Computed values

compound, space group, functional, remark, relative energy vs. the P42/m polymorph [meV per atom]
PtO, "F-43m, cubic", SCAN, doubtful: it includes the strain energy of another functional's geometry, 1020